Simulation summary

DFT-r2SCAN predicts that tetragonal Ag2MgSnTe4 (I-42m) has a total magnetic moment per atom of 0.0 Bohr magnetons per atom.
r2SCAN+rVV10 gives tetragonal GaInTe4Zn (I-4) a total magnetic moment per atom of 0.0 Bohr magnetons per atom.
r2SCANh gives cubic AlGa24In7N32 (P-43m) a total magnetic moment per atom of 0.0 Bohr magnetons per atom.
r2SCAN+rVV10 gives trigonal Au3RbSe2 (P-3m1) a total magnetic moment per atom of 0.0 Bohr magnetons per atom.